DFT results

Within r2SCAN on r2SCAN+rVV10 geometries, a Si atom (in C2H6Si; bonded to 2 C, and to 2 O of the surface) of the adsorbed product of the step O-H* + O-SiMe2(NMe2)* → (O)2SiMe2* + HNMe2 (earlier: SiMe2(NMe2)2 binds at O-H and loses NMe2 as HNMe2) on OH-terminated amorphous InGaZnO4 (6.9 OH nm⁻²) (adsorbate coverage of 0.86 per nm²) (remark: one small patch, and a learned potential made the glass; the surface is metastable, as it has a lower form; the product may have lower forms) is found to have a Si Bader charge (ground state) of 3.02 e, a Bader atomic charge q(Si) in the core-hole final state, hole charge counted of 2.60 e and a change in adsorbate Bader electron population from the ground state to the core-hole state (overestimates electron transfer) of 0.43.
A phosphorus–nitrogen defect pair (P_{C}–N_{C}) in 4H-SiC (4H polytype, charge 0, on the C site with 4 Si at 1.89 Å and the C site with 4 Si at 1.88 to 1.90 Å, atom: Si with 2 C at 1.87 to 1.88 Å, 1 N at 1.93 Å, 1 P at 2.29 Å and 3 Si at 2.47 to 2.65 Å, 1.9 Å from the defect) was studied in r²SCAN, where its net Bader charge on Si in the ground state equals 1.98 e and its Δq_Bader(Si) relative to the pristine bulk equals -0.76 e.
A Si atom (in C6H16NSi; bonded to 2 H and N, and to O of the surface) of reacted SiH3(NiPr2) (split into C6H16NSi (on O) and H (on Mo)) on p(2×1)-O/Mo(110) (0.5 ML, threefold hollow) (adsorbate coverage of 0.89 per nm²) was studied in r2SCAN on r2SCAN+rVV10 geometries (remark: other products may be lower), where its Si Bader charge (ground state) equals 2.88 e, its Bader atomic charge q(Si) in the core-hole final state, hole charge counted equals 2.44 e and its change in adsorbate Bader electron population from the ground state to the core-hole state (overestimates electron transfer) equals 0.44.
Within r²SCAN, an oxygen–oxygen defect pair (O_{N}–O_{N}) in sinoite (Si2N2O) (charge -2, atom: Si with 1 O at 1.67 Å and 2 N at 1.78 to 1.82 Å, 1.7 Å from the defect) (remark: the vacancy's electrons may be shared out unevenly) is found to have a net Bader charge on Si in the ground state of 1.92 e and a Δq_Bader(Si) relative to the pristine bulk of -1.21 e.
A Si atom (bonded to 3 O and C) of gaseous trimethoxy(phenyl)silane (SiPh(OMe)3) (isolated molecule) was studied in r2SCAN on r2SCAN+rVV10 geometries, where its Si Bader charge (ground state) equals 3.10 e and its Bader atomic charge q(Si) in the core-hole final state, hole charge counted equals 2.97 e.
Within r2SCAN on r2SCAN+rVV10 geometries, a surface Si atom (bonded to 3 N, and to O of the adsorbate; 2.3 Å below the adsorbate-free surface's top heavy atom) beside reacted benzaldehyde (inserted into a surface Si-N bond) on amorphous Si3N4 with 4.3 NH2 and 4.3 NH per nm² (coverage 0.86 per nm²) (remark: one small patch, and a learned potential made the glass; the surface is metastable, as it has a lower form; other products may be lower) is found to have a Si Bader charge (ground state) of 3.12 e and a Bader atomic charge q(Si) in the core-hole final state, hole charge counted of 3.19 e.
Within r2SCAN on r2SCAN+rVV10 geometries, a surface Si atom (bonded to 4 Ni and Si, and to Si of the adsorbate; 0.1 Å above the adsorbate-free surface's top heavy atom) beside reacted SiH2Cl2 (split into ClH2Si (on Ni and Si) and Cl (on Si)) on clean NiSi(010) (Pnma setting, b the shortest axis) (adsorbate coverage of 0.89 per nm²) (remark: the thin slab distorts; the surface is metastable, as it has a lower form; other products may be lower) is found to have a Si Bader charge (ground state) of 0.38 e and a Bader atomic charge q(Si) in the core-hole final state, hole charge counted of -0.82 e.
A surface Si atom (bonded to Cl and 2 Si, and to C of the adsorbate; 1.8 Å below the adsorbate-free surface's top heavy atom) beside reacted EtCOOH (inserted into a surface Si-Si bond) on (2×1)-reconstructed Si(100) surface with each dimer atom capped by one Cl (adsorbate coverage of 0.85 per nm²) was studied in r2SCAN on r2SCAN+rVV10 geometries (remark: other products may be lower), where its Si Bader charge (ground state) equals 1.28 e and its Bader atomic charge q(Si) in the core-hole final state, hole charge counted equals 0.18 e.
A surface Si atom (bonded to H, Si and 4 Ti; level with the adsorbate-free surface's top heavy atom) beside reacted H2S (split into SH (on Si and Ti) and H (on Si and Ti)) on clean (001) face of TiSi2 in the C54 structure (adsorbate coverage of 0.64 per nm²) was studied in r2SCAN on r2SCAN+rVV10 geometries (remark: the thin slab distorts; the surface is metastable, as it has a lower form; other products may be lower), where its Si Bader charge (ground state) equals 0.01 e and its Bader atomic charge q(Si) in the core-hole final state, hole charge counted equals -0.63 e.
Within r²SCAN, Si migration by the vacancy mechanism in Ru (P63/mmc) (on Ru's site, paired with a vacancy of Ru) is found to have a Q_Bader(Si), lowest-energy state of 0.33 e, a local magnetic moment on Si in the most stable configuration of 0.0 μB, a relaxation volume in the lowest-energy state of -5.1 Å³ and a shortest Si-Ru distance in the lowest-energy state of 2.61 Å.
A Si atom (in Cl4HOSi2; bonded to 3 Cl and Si) of the adsorbed product of the step O-Si(SiCl3)Cl2* + H2O → O-Si(SiCl3)Cl(OH)* + HCl (earlier: Si2Cl6 binds at O-H and loses Cl as HCl; SiCl3 = trichlorosilyl) on OH-terminated amorphous SiO2 (4.1 OH nm⁻²) (adsorbate coverage of 0.69 per nm²) was studied in r2SCAN on r2SCAN+rVV10 geometries (remark: one small patch, and a learned potential made the glass; the surface is metastable, as it has a lower form; the product may have lower forms), where its Si Bader charge (ground state) equals 1.94 e, its Bader atomic charge q(Si) in the core-hole final state, hole charge counted equals 1.34 e and its change in adsorbate Bader electron population from the ground state to the core-hole state (overestimates electron transfer) equals 0.08.
Si interstitial in a-W2C (geometry-optimized from the largest cavities, site average) was studied in r²SCAN (remark: a learned potential made the glass), where its net atomic charge of Si at its resting site from Bader analysis equals 0.33 e, its atomic volume of Si at its relaxed site from Bader analysis equals 11.2 Å³, its μ(Si) at the equilibrium site equals 0.0 μB and its relaxed NN distance around Si equals 2.10 Å.
Within r²SCAN, silicon incorporated on the nitrogen sublattice in Ta2N (P-31m, trigonal) (most favorable crystallographically distinct site) is found to have a q_Bader(Si) of -1.26 e, a magnetic moment on the Si atom of 0.0 μB, a relaxation volume of 13.9 Å³ and a shortest Si-Ta interatomic distance of 2.36 Å.
Within r²SCAN, a hydrogen–hydrogen defect pair (H_{i}–H_{i}) in HfSiO4 (I41/amd, tetragonal) (charge -2, atom: Si with 2 H at 1.57 Å and 4 O at 1.73 to 1.76 Å, 1.6 Å from the defect) is found to have a net Bader charge on Si in the ground state of 3.12 e and a Δq_Bader(Si) relative to the pristine bulk of -0.07 e.
A surface Si atom (bonded to 3 Co and 2 Si, and to Cl and Mo of the adsorbate; 0.1 Å above the adsorbate-free surface's top heavy atom) beside reacted MoCl5 (split into Cl3Mo (on Co and Si), Cl (on Co and Si) and Cl (on Si)) on clean Si-Co-Si trilayer-terminated CoSi2(111) (adsorbate coverage of 0.91 per nm²) was studied in r2SCAN on r2SCAN+rVV10 geometries (remark: other products may be lower), where its Si Bader charge (ground state) equals 0.82 e and its Bader atomic charge q(Si) in the core-hole final state, hole charge counted equals -0.04 e.
A Si atom (bonded to 2 N and 2 C) of intact adsorbed SiMe2(NMe2)2 on (2×2) phase of fcc-site O on Ir(111) at 1/4 ML coverage (adsorbate coverage of 0.98 per nm²) was studied in r2SCAN on r2SCAN+rVV10 geometries, where its Si Bader charge (ground state) equals 2.93 e.
Within r²SCAN, Si on Zn's site next to Sn on Zn's site in wurtzite ZnO (P63mc) (charge +2, atom: Si with 4 O at 1.62 to 1.67 Å, part of the defect) is found to have a net Bader charge on Si in the ground state of 3.18 e.
Within r2SCAN on r2SCAN+rVV10 geometries, a Si atom (in C3H9Si; bonded to 3 C, and to O of the surface) of reacted SiMe3Cl (split into C3H9Si (on O) and Cl (on In)) on C-type (bixbyite) In2O3(111) without adsorbates (adsorbate coverage of 0.56 per nm²) (remark: other products may be lower) is found to have a Si Bader charge (ground state) of 2.89 e, a Bader atomic charge q(Si) in the core-hole final state, hole charge counted of 2.18 e and a change in adsorbate Bader electron population from the ground state to the core-hole state (overestimates electron transfer) of 0.27.
Si interstitial in a-W36Si14N50 (geometry-optimized from the largest cavities, site average) was studied in r²SCAN (remark: a learned potential made the glass), where its net Bader charge on Si at the saddle point of the lowest-barrier jump equals 1.89 e, its Bader volume of Si at the saddle point of the lowest-barrier hop equals 9.1 Å³, its magnetic moment of Si at the saddle point of the jump with the lowest migration barrier equals 0.0 μB and its distance from Si to its nearest atom at the easiest hop's saddle equals 1.87 Å.
Si on B's site at the coherent twin boundary on (111) in BAs (F-43m) (a rotation twin, charge +1) was studied in r2SCAN (VASP), where its Q_Bader(Si), site nearest the fault plane equals 1.6 e, its minimum Si–As separation for the site nearest the fault plane equals 2.279 Å, its distance of the Si atom from its nominal position when occupying the site nearest the fault plane equals 0.01 Å, its silicon Bader net charge away from the fault (bulk-like site) equals 1.7 e, its smallest silicon–arsenic separation well away from the fault equals 2.277 Å and its distance of the Si atom from its ideal site in the bulk-like region far from the fault equals 0.01 Å.
Within r2SCAN on r2SCAN+rVV10 geometries, a surface Si atom (bonded to 3 Ge, and to Hf of the adsorbate; level with the adsorbate-free surface's top heavy atom) beside the adsorbed product of the step Si-H* + HfCl4 → Si-HfCl3* + HCl on H-terminated Si0.5Ge0.5(100)-(2×1) (one H per dimer atom) (adsorbate coverage of 0.82 per nm²) (remark: one random arrangement of the alloy; the product may have lower forms) is found to have a Si Bader charge (ground state) of -0.08 e and a Bader atomic charge q(Si) in the core-hole final state, hole charge counted of -0.81 e.
Within r²SCAN, Ga-site Si at the (111) ISF in GaSb (F-43m, cubic) (net charge +1 e) is found to have a Q_Bader(Si), site nearest the fault plane of 0.17 e, a d_min(Si–X) at the site nearest the fault plane, X = any neighboring atom of 2.624 Å, a silicon Bader net charge away from the fault (bulk-like site) of 0.17 e and a distance between Si and its closest neighboring atom, far from the fault of 2.625 Å.
A Si atom (in C3H9Si; bonded to 3 C, and to N of the surface) of the adsorbed product of the step N-H* + SiMe3(NMe2) → N-SiMe3* + HNMe2 on TiN(111) with a complete NH monolayer at the would-be N positions (adsorbate coverage of 1.08 per nm²) was studied in r2SCAN on r2SCAN+rVV10 geometries (remark: an idealized termination; the product may have lower forms), where its Si Bader charge (ground state) equals 2.85 e.
Within r²SCAN, silicon incorporated on the lanthanum sublattice in hexagonal La2O3 (charge -1, atom: Si with 3 O at 1.72 to 1.82 Å, part of the defect) is found to have a net Bader charge on Si in the ground state of 1.77 e.
A Si atom (bonded to 2 O at 1.66 to 1.70 Å and 3 Mo at 2.63 to 2.80 Å; 3.3 Å from the defect's centre; 2.4 Å into the amorphous SiO2 from the electrode's outer plane) at Cl on O's site (2.0 Å into the amorphous SiO2 from the electrode's outer plane) in a stack of amorphous SiO2 between Mo(110) electrodes with 1.8 more O per nm² was studied in r²SCAN (remark: one small model of the interface; the stack has a lower, rebuilt form; includes a wider rearrangement of the stack; atoms move off their sites), where its Si Bader charge (ground state) equals 1.50 e and its screening charge (electrons gained) on the core-hole atom in bands within roughly 1 eV of E_F equals 0.03.
Within r2SCAN on r2SCAN+rVV10 geometries, a Si atom (in C3H9Si; bonded to 3 C, and to Ge of the surface) of the adsorbed product of the step Ge-H* + SiMe3(NMe2) → Ge-SiMe3* + HNMe2 on (2×1)-reconstructed Ge(100) surface with each dimer atom capped by one H (adsorbate coverage of 0.78 per nm²) (remark: the product may have lower forms) is found to have a Si Bader charge (ground state) of 2.37 e, a Bader atomic charge q(Si) in the core-hole final state, hole charge counted of 1.24 e and a change in adsorbate Bader electron population from the ground state to the core-hole state (overestimates electron transfer) of 0.79.